r²SCAN+rVV10 gives MgSn2Se4 [C2, monoclinic] a ΔE(VB1–VB2) of 0.97 eV.

r2SCAN meta-GGA gives AuO [P2_1/c, monoclinic] a ΔE(VB1–VB2) of 1.01 eV.

r²SCAN+rVV10 predicts that C8H26Br6O4S4Te [P-1, triclinic] has a ΔE(VB1–VB2) of 0.28 eV.

r2SCAN meta-GGA predicts that LiAgC2 [P-6m2, hexagonal] has a ΔE(VB1–VB2) of 2.00 eV.

r2SCAN meta-GGA gives MgZrN2 [R-3m, rhombohedral] a ΔE(VB1–VB2) of 0.00 eV.

r²SCAN+rVV10 predicts that Ba2SrPbS4 [Imma, orthorhombic] has a ΔE(VB1–VB2) of 0.00 eV.

r2SCAN meta-GGA predicts that Na3LiAg4Cl8 [R-3m] has a ΔE(VB1–VB2) of 0.00 eV.

r²SCAN+rVV10 predicts that Cu2PtCl6 [R-3, rhombohedral] has a ΔE(VB1–VB2) of 0.00 eV.

r2SCAN meta-GGA gives Rb3(CO3)F [R-3c, rhombohedral] a ΔE(VB1–VB2) of 0.00 eV.

r2SCAN meta-GGA gives Na3SmTb2S6 [C2/m, monoclinic] a ΔE(VB1–VB2) of 0.00 eV.

r²SCAN+rVV10 gives C10H12ClNO3S [P-1, triclinic] a ΔE(VB1–VB2) of 0.01 eV.

r²SCAN+rVV10 gives Cs2KInI4 [P2/m, monoclinic] a ΔE(VB1–VB2) of 1.11 eV.